DFT results

With PBEsol0, we obtain for rhombohedral CdMnTe2 (R3m) (FM state) a magnetic moment per atom of 1.25 μB/atom. Calculations on tetragonal CdS4Sc2 (I-4) with PET-OMAD-S+D3(BJ) (machine-learned potential) yield a c44 of 11.49 GPa, a VRH Poisson's ratio of 0.364, a longitudinal sound velocity v_l (polycrystalline) of 3.426 km/s, a transverse elastic wave velocity in the polycrystal of 1.583 km/s and a θ_D from the mean sound velocity of 183.5 K.